DFT results

compound & symmetry & system & theory & remark & result \\
\hline
indium aluminum antimonide In$_{4}$AlSb$_{5}$ & I-4m2 & - & r2SCAN meta-GGA & - & V/N 34.0 Å³ per atom \\
Ag1 Cu1 Sn1 Te4 Zn1 & I-4 & - & MACE-MPA-0 (machine-learned potential) & - & lowest optical-branch frequency at the BZ center (negative for an imaginary mode) 39.09 cm⁻¹ \\
LaLuNb2O8 & Cm & +2% biaxial strain in the (001) plane & r2SCAN meta-GGA & - & E$_{strain}$ 7.956 meV/atom; average in-plane stress (tensile positive) 4.705 GPa \\
Hg6 Mg1 Se5 Te2 & R3m & - & SevenNet-l3i5 (machine-learned potential) & without LO-TO splitting & highest phonon wavenumber at q = 0 (without LO–TO splitting) 262 cm⁻¹ \\
Cs2 N2 Te1 & R-3m & - & BEEF-vdW & - & θ$_{D}$ from the mean sound velocity 126.6 K \\
Cs1 Ge1 Sb1 & P3m1 & - & r2SCAN meta-GGA & without LO-TO splitting & highest phonon wavenumber at q = 0 (without LO–TO splitting) 207 cm⁻¹ \\
CaAl2C2 & P-3m1 & - & DFT (PBEsol) & - & V/N 12.8 Å³ per atom \\
Au4 S1 Se3 Sn2 Te2 & P1 & at the lattice parameters of Ag$_{4}$Sn$_{2}$Se$_{3}$STe$_{2}$ & DFT (PBEsol) & - & lowest optical-branch frequency at the BZ center (negative for an imaginary mode) 28.99 cm⁻¹ \\